DFT results

At the r²SCAN+rVV10 level, orthorhombic Pt$_2$O$_2$(SeO$_3$) (space group #36) shows a calculated energy band gap of 0.00 eV.